gas-phase reaction GeMe → Ge + Me by a collision-limit estimate on r²SCAN-D4//PBE0-D3(BJ) (remark: not checked against measurements) -> upper limit of log10 k∞ (k∞ in s⁻¹) at 200 °C -10.9, upper limit of log10 k∞ (k∞ in s⁻¹) at 300 °C -6.3, upper limit of log10 k∞ (k∞ in s⁻¹) at 400 °C -3.0